Simulation summary

HSE06 ΔSCF on r²SCAN+rVV10 geometries gives a C atom (in a molecule with no bond to the surface; bonded to 3 H and Si; one of 3 alike) of intact adsorbed SiMe3(NMe2) on amorphous SiO<sub>2</sub> with 4.1 OH groups/nm² (coverage 0.69 × 10¹⁴ cm⁻²) (remark: its lab check passed, but had no case like this; one small patch, and a learned potential made the glass; the surface is metastable, as it has a lower form) a C 1s BE (vs. E<sub>vac</sub> of the adsorbate-free surface, one-point calibration to experiment) of 289.45 eV.
DFT (r2SCAN) predicts that a Ga atom (bonded to 4 O; 3.30 Å from the defect) at an O vacancy holding two H (charge +2; as one H on metal and a hydroxyl; the missing O was bonded to 1 In, 1 Ga and 2 Zn; nearest metals Ga at 1.8 Å, In at 2.1 Å, Zn at 2.4 Å, Zn at 2.5 Å and In at 3.5 Å) in amorphous InGaZnO4 (cooled at 270 K/ps) (remark: such values missed their lab check; a learned potential made the glass; the sign means little, as η is near 1) has a C_Q(⁷¹Ga) of -6.6 MHz and an electric field gradient asymmetry parameter of 0.96.
HSE06 + transition-state theory with r²SCAN prefactors gives interstitial H in amorphous In-Ga oxide (In:Ga = 1:2) (180-atom sample no. 6) (remark: a learned potential made the glass; the activation energy is too high, to judge by measurements) a log10 of the effective defect diffusivity in cm²/s at 100 °C, Fermi level at the conduction band minimum, including trapping at charge -1 of -17.3, a log10 of the effective defect diffusivity in cm²/s at 200 °C, Fermi level at the conduction band minimum, including trapping at charge -1 of -14.0, a log10 of the effective defect diffusivity in cm²/s at 300 °C, Fermi level at the conduction band minimum, including trapping at charge -1 of -11.8 and a log10 of the effective defect diffusivity in cm²/s at 400 °C, Fermi level at the conduction band minimum, including trapping at charge -1 of -10.3.
ωB97M-V/SMD//B3LYP-D4 with no outer waters gives aqueous [SbCl(OH)5]⁻ (octahedral, singlet) a Wiberg index for the antimony–chlorine bond of 0.52, a lowest Sb–OH WBI of 0.57 and a largest Sb–O(hydroxo) Wiberg bond index of 0.59.
DFT (PBEsol) gives the band of the Hf-Cl stretch of Cl bonded to two Hf (mixed with the skeletal bend at Hf bonded to Cl and six O; one mode per cell) at the reacting site after the step O-H* + HfCl4 → O-HfCl3* + HCl on hydroxylated monoclinic HfO2(001), with 7.6 bridging OH per nm² (1.1 nm² cell) (remark: not checked against measurements; the product may have lower forms; less sure, as it couples to atoms that were held; rough, from few k-points) an IR intensity per cell summed over both in-plane directions of 140 km/mol.
rev-vdW-DF2 predicts that SiH<sub>3</sub>SiH<sub>2</sub>SiH<sub>2</sub>/C54-TiSi<sub>2</sub>(131) (Si/Ti-terminated, axis convention a < b < c) (remark: a bond is so stretched that an adsorbate may be little more than its pieces) has a sum of net atomic Bader charges over the adsorbate of -0.82 e, a ΔΦ<sub>ads</sub> at an area of 1.11 nm² per adsorbate of 0.13 eV and a highest unscaled harmonic adsorbate frequency ω<sub>max</sub> of 2149 cm⁻¹.
LAK + Boltzmann transport with a constant mean free path predicts that BaCu4As2 (space group R-3m) (r2SCAN structure) (remark: the same calculation in r2SCAN missed its lab check) has an ordinary R<sub>H</sub> at 295 K (H ∥ a, low-field limit, negative if electron-like) of -12.8 ×10⁻¹⁰ m³/C, an ordinary part of the weak-field Hall coefficient at 295 K for H//c (R<sub>H</sub> < 0 if electron-like) of 7.16 ×10⁻¹⁰ m³/C and a 295 K ordinary Hall coeff. (low field, avg. over directions, − for electrons, + for holes) of -6.13 ×10⁻¹⁰ m³/C.
r²SCAN with HSE06 band edges gives a tungsten substitutional on magnesium in tetragonal magnesium fluoride (remark: spin-orbit coupling matters here, and is left out; less sure for a partly filled d or f shell; the host's gap may be too narrow) a (0/1+) charge transition level above the VBM of 7.63 eV and a (0/1+) charge transition level below the CBM of 1.84 eV.
TASK predicts that a Ge dangling bond back-bonded to three Ge atoms near the nitrided GeO<sub>2</sub>/Ge(001) interface (0.9 angstroms inside the germanium from interface 2) (remark: one site in one model; shallow levels aren't counted) has a charge state stable for all Fermi levels in the Ge band gap of -1 e.
r²SCAN+rVV10 predicts that m-phase HfO<sub>2</sub> (P21/c) with a titanium content of 6.25% of all cations (lattice-matched to the polar phase's (111) plane under -1% biaxial strain, own minimum-energy orientation, cation disorder from a single Hf<sub>30</sub>Ti<sub>2</sub>O<sub>64</sub> SQS) (remark: the monoclinic phase is strongly distorted) has a mean Bader net atomic charge on titanium of 2.36 e, a mean Bader net atomic charge on hafnium of 2.73 e and a mean Bader net atomic charge on oxygen of -1.35 e.
ωB97M(2)//PBE0-D3(BJ) predicts that the gas-phase reaction ZnCl(NHtBu) → ZnCl + NHtBu (remark: not checked against measurements) has a BDE at 298 K of 327.1 kJ/mol.
DFT (r2SCAN) predicts that a Zn atom (bonded to 4 O at 1.90 to 2.02 Å) in amorphous In-Ga-Zn oxide (In:Ga:Zn = 2:1:3) (defect-free, quenched sample 2) (remark: such values missed their lab check; a learned potential made the glass) has a zinc-67 quadrupolar coupling C_Q of -21.9 MHz and an electric field gradient asymmetry parameter of 0.74.
r²SCAN on r²SCAN+rVV10 geometries predicts that a free-standing (001) film of 6 cation layers cut from polar orthorhombic (Pca21) HfO2 (polar axis c, 1×2 cell, with 2 × (OH⁻ added on the positive face and H⁺ added on the negative face), doped with 1 Ce for Hf per 52 Å² cell, dopants in the outermost cation layer at the polarization's positive face) (remark: not checked against measurements; sensitive to the arrangement of H) has a doping-induced change in the vacuum level difference (positive polar surface minus negative polar surface) of 0.02 eV.
DFT (r2SCAN) gives a Zn atom (bonded to 3 O; to 4 O without the defect; 2.94 Å from the defect) at interstitial H (charge -1; as a hydroxyl; nearest metals In at 2.6 Å, Zn at 2.6 Å, In at 2.7 Å, In at 2.8 Å and Zn at 2.9 Å) in amorphous In-Ga-Zn oxide (In:Ga:Zn = 10:1:1) (remark: such values missed their lab check; a learned potential made the glass; it may ionize in a larger cell; metals trap two of the electrons, and in HSE06 such forms are almost never as stable as charge +1) a zinc-67 quadrupolar coupling C_Q of 48.6 MHz and an electric field gradient asymmetry parameter of 0.37.
r²SCAN+rVV10 gives the band of the C-C stretch of CH3 bonded to C (mixed with the rock of CH3 bonded to C; N-C stretch of CH3 bonded to N; the higher in wavenumber of 2 such; one mode per cell) at the reacting site after the step Hf(NEtMe)4 → Hf(NEtMe)3* + NEtMe* on bare (0001) surface of β-Si<sub>3</sub>N<sub>4</sub> (1.5 nm² surface cell) (remark: the product may have lower forms) an average interatomic distance in the bonds that stretch of 1.518 Å, a k<sub>∥</sub> (Cartesian, interatomic, along the bond) of 18.5 eV/Å² and a proportion of the band due to the named motion of 26 %.
rev-vdW-DF2//r²SCAN+rVV10 predicts that the reaction Mo(C6H6)2 → C12H11Mo* + H* (by C-H scission) at a full inhibitor layer of bis(dimethylamino)dimethylsilane (bound by SiMe2(NMe2)2 → SiC6H17N2* + ½ H2; 2.0 per nm²) on bare Mo(110) surface (surface cell area 1.54 nm²) (remark: not checked against measurements; a structure isn't fully relaxed; an unconfirmed saddle; the inhibitors move aside, over an unknown barrier) has a ΔE‡ relative to the separated reactants of 1.43 eV and a ΔE‡ shift of the TS level by the inhibitor (inhibited − uninhibited, best site on each) of 4.36 eV.
non-spin-polarized r²SCAN+rVV10//rev-vdW-DF2 in VASP predicts that HN(CH<sub>3</sub>)<sub>2</sub>(a) → N(CH<sub>3</sub>)<sub>2</sub>(a) + H(a) on the Ru(0001) facet (remark: the same calculation in rev-vdW-DF2 missed its lab check; these minima needn't be the lowest) has an E<sub>a</sub> (forward, from the last local minimum before the TS) of 1.186 eV and a transition-state energy relative to the local minimum just after it on the reaction path of 0.888 eV.
optB88-vdW//rev-vdW-DF2 predicts that the reaction Al(CH3O)I2* → AlI2* + CH3O* on Al-terminated Al3Ta(110) (remark: the same calculation in rev-vdW-DF2 missed its lab check; a stray imaginary mode, so a lower structure may lie near) has a forward barrier E<sub>a</sub>,fwd, referenced to the adsorbed reactant of 0.93 eV and a transition-state energy referenced to the vapour-phase reactant of -2.15 eV.
hybrid DFT (HSE06) gives magnesium at a substitutional site in Si (silicon) (net spin moment: 2 μB for charge 0, 1 μB for charge -1) (remark: the spin is unsure) a (1-/0) charge transition level above the VBM of 0.46 eV and a (1-/0) charge transition level below the CBM of 0.68 eV.
HISS + transition-state theory with r²SCAN prefactors predicts that an O vacancy holding one H in amorphous In-Ga-Zn oxide (In:Ga:Zn = 1:4:1) (mean over sites) (remark: a learned potential made the glass; not checked against measurements) has a log10 of the hop rate (s⁻¹) for the lowest-barrier H jump between metal atoms, charge state +1, 100 °C of -15.1, a log10 of the hop rate (s⁻¹) for the lowest-barrier H jump between metal atoms, charge state +1, 250 °C of -7.0 and a log10 of the hop rate (s⁻¹) for the lowest-barrier H jump between metal atoms, charge state +1, 400 °C of -2.4.
hybrid DFT (HSE06) predicts that a tellurium substitutional on oxygen in beta-gallium oxide (O site, CN = 3 (Ga), d<sub>avg</sub> = 1.91 Å, M = 0 μB (q = +4), 1 μB (q = +3)) (remark: the same atoms are lower as another defect; a lower electronic state was found; one charge is never the lowest (negative U); such energies were too low in their lab check) has a vertical excitation energy from the defect level to the CBM, initial charge state +3 of 4.14 eV.
r²SCAN+rVV10+SOC predicts that Ga on N's site in free-standing monolayer h-BN (remark: the conduction band edge is a weakly bound state; such values missed their lab check) has a (0/1+) charge transition level below the CBM of 4.13 eV and a (1-/0) charge transition level below the CBM of 1.30 eV.
r²SCAN+rVV10 on rescaled rev-vdW-DF2 geometries predicts that a single magnesium atom substituted into the copper lattice 1.2 Å beneath the (110) face (remark: the same calculation in rev-vdW-DF2 missed its lab check on pure metals) has a Mg_Cu defect formation energy with chemical potentials from solid Mg and solid Cu of -0.12 eV and an energy of segregation from the corresponding site 3.7 Å deep to this site (negative if favorable) of -0.21 eV.
harmonic transition-state theory on rev-vdW-DF2 gives the elementary step cyclo-C6* → open-chain C6* over Al-terminated RuAl(100) (chain-C6: a chain of bare carbon atoms, ring-C6: a ring of bare carbon atoms) (remark: this method missed its lab check on barriers) a log10 k<sub>fwd</sub> (s⁻¹) at 200 °C of 9.4, a log10 k<sub>fwd</sub> (s⁻¹) at 300 °C of 10.1, a log10 k<sub>fwd</sub> (s⁻¹) at 400 °C of 10.6 and a 300 °C reverse rate constant, log10(k/s⁻¹) of -5.3.